## thermal ALD of HfSi on Si-terminated HfSi(210) (axes b < c < a) from HfCpCl3, then SiH3Cl, doses: 10 Pa for 2 s then 100 Pa for 10 s, with 5 s purges
a mean-field microkinetic model on r2SCAN+rVV10//rev-vdW-DF2 (worse than guessing on published processes) results
remark: this model missed its lab check; the model has no sink for the precursor's carbon, so any that stays limits growth; no growth of HfSi, with solid SiC favoured; that may be false, as this functional puts deposition too far uphill
net growth per cycle (GPC) of Hf at 400 °C: 0.00 atoms/nm²
net growth per cycle (GPC) of Si at 400 °C: 0.00 atoms/nm²